{"compound": "5-atom Ag nanocluster on the hydroxylated α-Al₂O₃(0001) surface carrying 15.3 bridging OH per nm²", "system": "most favorable lying-down configuration", "method": "r2SCAN+rVV10", "remark": "the flat form isn't level", "closest Ag···Ag contact within the cluster [angstrom]": 2.65, "d_min to surface O [angstrom]": 2.31, "sum of the Bader charges of the cluster atoms [e]": 0.07, "cluster-projected net spin moment, Hirshfeld scheme [Bohr magnetons]": 1.0, "E_adh (vs. isolated cluster at its as-adsorbed geometry, positive if bound) [eV]": 1.48}